{"compound": "oxygen vacancy (V_O) in low-density amorphous InGaZnO4 (ρ = 5.24 g/cm³)", "system": "168-atom sample no. 1", "method": "r2SCAN meta-GGA", "remark": "a learned potential made the glass; not checked against measurements; the RPA puts such levels lower in energy", "transition level below conduction band (+2/0, between each charge's most stable site) [eV]": -0.09}
{"compound": "single gas-phase pair of neutral He and In atoms", "system": "lowest electronic state found, classical scattering by the repulsive part of the potential, by centre-of-mass energy", "method": "scalar-relativistic Hartree-Fock", "remark": "not checked against measurements", "momentum-transfer cross section (at 100 eV) [Å²]": 1.76, "momentum-transfer cross section (at 300 eV) [Å²]": 0.855, "momentum-transfer cross section (at 1000 eV) [Å²]": 0.352, "momentum-transfer cross section (at 3000 eV) [Å²]": 0.130}